Computed values

Calculations on a (010)-oriented surface of Rb2PdSe2 [Immm, no. 71] (terminated by Se over Rb2Pd) with r2SCAN+rVV10 yield a position of filled surface states above the valence band edge of 0.74 eV and an azimuthally averaged tensile surface stress of -0.2 N/m.
With r2SCAN+rVV10 with HSE06 band edges, we obtain for an erbium-on-molybdenum substitution in 2H-MoS2 [P6_3/mmc, no. 194] (under the most favorable growth conditions for the defect) (remark: further charges may be stable) an E_f(q = +1, EF = E_VBM) of 4.40 eV, an E_f(q = 0, EF = E_VBM) of 3.74 eV and an E_f(q = -1, EF = E_VBM) of 3.89 eV.
With r2SCAN meta-GGA, we obtain for a (001)-oriented surface of SrTi(PO4)2 [C2/m, no. 12] (terminated by half a layer of Sr over O) a calculated surface band gap of 3.04 eV.
With DD-RSH-CAM, we obtain for the phosphorus vacancy in GaAlP2 [P-4m2, no. 115] (remark: further charges may be stable) a (3+/+) CTL above the VBM of 0.32 eV, a (3+/+) CTL below the CBM of 2.07 eV, a (+/-) CTL above the VBM of 1.59 eV and a (+/-) CTL below the CBM of 0.81 eV.
With HSE06 hybrid DFT, we obtain for Sc on Hf's site next to Zr on Hf's site in monoclinic HfO2 [P21/c] (remark: the host may rearrange around Sc_Hf(+1)) an Eb for Sc_{Hf}• + Zr_{Hf}× ⇌ (Sc_{Hf}-Zr_{Hf})• (energy cost of separating the pair) of 0.01 eV.
Calculations on the (001) surface of CdGeN2 [I-42d] (ending in half a plane of N over CdGe) with r2SCAN meta-GGA yield an outward displacement of the outermost N atoms relative to the slab centre of -0.08 Å.
With HSE06 hybrid DFT, we obtain for Zn on Sc's site in Sc4C3 [I-43d] a (0/-) CTL above the VBM of 0.00 eV and a (0/-) CTL below the CBM of 1.01 eV.
Calculations on the (010) surface of GeSe2 [Fdd2] (ending in half a plane of Se over Ge, from the bulk band edges) with r2SCAN+rVV10 yield an ionisation energy of 6.56 eV.
With HSE06 hybrid DFT, we obtain for a (001)-oriented surface of CuScAs2O7 [C2, no. 5] (terminated by half a layer of O over As, from the bulk band edges) a conduction band minimum below the vacuum level of 5.28 eV.
Calculations on barium diffusion via vacancies in Ba2Ta6O15(TeO3)2 [C2/m, no. 12] (ion charge: 2, path: the easiest) with r2SCAN on a learned potential's paths yield an Em of 2.79 eV.
Calculations on an antimony-on-selenium substitution in GaSe [C2/m, no. 12] (4i site, fractional coordinates 0.34, 0, 0.32, growth regime where this defect forms most readily) with r2SCAN+rVV10 with HSE06 band edges (remark: further charges may be stable) yield an E_f(q = 0, EF = E_VBM) of 1.15 eV and an E_f(q = -1, EF = E_VBM) of 1.69 eV.
Calculations on a (10-11)-oriented surface of ScZn2 [P6_3/mmc, no. 194] (terminated by half a layer of Zn over ScZn) with r2SCAN meta-GGA yield a vacuum work function of 3.45 eV.